Simulation summary

DFT-r2SCAN gives Ba2Mg2Ga (space group C2/c) an unscreened Drude plasma frequency ħω_p of 1.94 eV, a lowest unscreened intraband plasma energy over electric-field directions of 1.44 eV, a first (lowest) plasmon energy of 8.95 eV, a plasmonic quality factor −ε1/ε2 at 633 nm of 0.17, a total solar absorptance of an opaque surface of 43 % and a visible light transmittance of a 10 nm film of 29 %.
r2SCAN+rVV10 gives BiPd2BaSb (space group P21/m) an unscreened Drude plasma frequency ħω_p of 3.93 eV, a lowest unscreened intraband plasma energy over electric-field directions of 1.92 eV, a first (lowest) plasmon energy of 11.78 eV, a plasmonic quality factor −ε1/ε2 at 633 nm of 0.71, a total solar absorptance of an opaque surface of 42 % and a visible light transmittance of a 10 nm film of 56 %.
DFT-r2SCAN predicts that Pt2RhCo (space group P4mm) has an unscreened Drude plasma frequency ħω_p of 7.06 eV, a lowest unscreened intraband plasma energy over electric-field directions of 5.81 eV, a plasmonic quality factor −ε1/ε2 at 633 nm of 0.87, a total solar absorptance of an opaque surface of 24 %, a visible light transmittance of a 10 nm film of 17 % and a hyperbolic spectral bandwidth Δ(ħω) of 0.00 eV.
DFT-r2SCAN gives Ga8Rh2Co (space group C2/m) an unscreened Drude plasma frequency ħω_p of 4.44 eV, a lowest unscreened intraband plasma energy over electric-field directions of 3.46 eV, a first (lowest) plasmon energy of 15.33 eV, a total solar absorptance of an opaque surface of 45 %, a visible light transmittance of a 10 nm film of 22 % and a hyperbolic spectral bandwidth Δ(ħω) of 0.00 eV.
DFT-r2SCAN predicts that La2In5Sn (space group Pbam) has an unscreened Drude plasma frequency ħω_p of 4.91 eV, a lowest unscreened intraband plasma energy over electric-field directions of 4.77 eV, a first (lowest) plasmon energy of 12.08 eV, a plasmonic quality factor −ε1/ε2 at 633 nm of 0.81, a total solar absorptance of an opaque surface of 27 % and a visible light transmittance of a 10 nm film of 22 %.
DFT-r2SCAN predicts that K6InO4 (space group P63mc) has an unscreened Drude plasma frequency ħω_p of 1.29 eV, a lowest unscreened intraband plasma energy over electric-field directions of 0.49 eV, a first (lowest) plasmon energy of 1.16 eV, an interband absorption onset energy of 3.74 eV, an optical transparency window width ΔE above the plasmon of 2.58 eV and a total solar absorptance of an opaque surface of 78 %.
DFT-r2SCAN gives SnIr2Si2 (space group I4/mmm) an unscreened Drude plasma frequency ħω_p of 5.80 eV, a lowest unscreened intraband plasma energy over electric-field directions of 3.90 eV, a first (lowest) plasmon energy of 20.11 eV, a plasmonic quality factor −ε1/ε2 at 633 nm of 0.25, a total solar absorptance of an opaque surface of 37 % and a visible light transmittance of a 10 nm film of 34 %.
r2SCAN+rVV10 gives Bi4Zn2Ba3 (space group C2/m) an unscreened Drude plasma frequency ħω_p of 1.64 eV, a lowest unscreened intraband plasma energy over electric-field directions of 0.54 eV, a first (lowest) plasmon energy of 10.64 eV, a total solar absorptance of an opaque surface of 60 %, a visible light transmittance of a 10 nm film of 26 % and a hyperbolic spectral bandwidth Δ(ħω) of 0.22 eV.
DFT-r2SCAN gives ZnIrRh4 (space group Pmmm) an unscreened Drude plasma frequency ħω_p of 5.59 eV, a lowest unscreened intraband plasma energy over electric-field directions of 4.84 eV, a plasmonic quality factor −ε1/ε2 at 633 nm of 1.0, a total solar absorptance of an opaque surface of 21 %, a visible light transmittance of a 10 nm film of 12 % and a hyperbolic spectral bandwidth Δ(ħω) of 0.00 eV.
DFT-r2SCAN gives In2Au3Si (space group Cmcm) an unscreened Drude plasma frequency ħω_p of 5.70 eV, a lowest unscreened intraband plasma energy over electric-field directions of 5.51 eV, a first (lowest) plasmon energy of 10.60 eV, a plasmonic quality factor −ε1/ε2 at 633 nm of 0.77, a total solar absorptance of an opaque surface of 24 % and a visible light transmittance of a 10 nm film of 18 %.
DFT-r2SCAN predicts that Cu2YNaP2 (space group P-3m1) has an unscreened Drude plasma frequency ħω_p of 2.33 eV, a lowest unscreened intraband plasma energy over electric-field directions of 1.46 eV, a first (lowest) plasmon energy of 0.75 eV, an optical transparency window width ΔE above the plasmon of 0.52 eV, a total solar absorptance of an opaque surface of 63 % and a visible light transmittance of a 10 nm film of 28 %.
r2SCAN+rVV10 gives BiLa5Te4 (space group I4/mmm) an unscreened Drude plasma frequency ħω_p of 4.28 eV, a lowest unscreened intraband plasma energy over electric-field directions of 3.98 eV, a first (lowest) plasmon energy of 10.53 eV, a total solar absorptance of an opaque surface of 58 %, a visible light transmittance of a 10 nm film of 63 % and a hyperbolic spectral bandwidth Δ(ħω) of 0.00 eV.
DFT-r2SCAN predicts that rammelsbergite (NiAs2) (space group Pnnm) has an unscreened Drude plasma frequency ħω_p of 4.14 eV, a lowest unscreened intraband plasma energy over electric-field directions of 3.75 eV, a first (lowest) plasmon energy of 20.63 eV, a total solar absorptance of an opaque surface of 43 %, a visible light transmittance of a 10 nm film of 13 % and a hyperbolic spectral bandwidth Δ(ħω) of 0.00 eV.
DFT-r2SCAN predicts that In3RuMgLa (space group Pmma) has an unscreened Drude plasma frequency ħω_p of 3.86 eV, a lowest unscreened intraband plasma energy over electric-field directions of 3.23 eV, a first (lowest) plasmon energy of 12.96 eV, a total solar absorptance of an opaque surface of 45 %, a visible light transmittance of a 10 nm film of 20 % and a hyperbolic spectral bandwidth Δ(ħω) of 0.00 eV.
DFT-r2SCAN gives LaPdGeSi2 (space group I4mm) an unscreened Drude plasma frequency ħω_p of 4.66 eV, a lowest unscreened intraband plasma energy over electric-field directions of 2.61 eV, a first (lowest) plasmon energy of 15.17 eV, a total solar absorptance of an opaque surface of 41 %, a visible light transmittance of a 10 nm film of 19 % and a hyperbolic spectral bandwidth Δ(ħω) of 0.00 eV.
DFT-r2SCAN predicts that CuPdLaP2 (space group I-4m2) has an unscreened Drude plasma frequency ħω_p of 3.34 eV, a first (lowest) plasmon energy of 15.69 eV, a total solar absorptance of an opaque surface of 52 %, a visible light transmittance of a 10 nm film of 27 %, a hyperbolic spectral bandwidth Δ(ħω) of 0.00 eV and an absorptive part ε2 of the interband dielectric function averaged from 800 to 2500 nm of 20.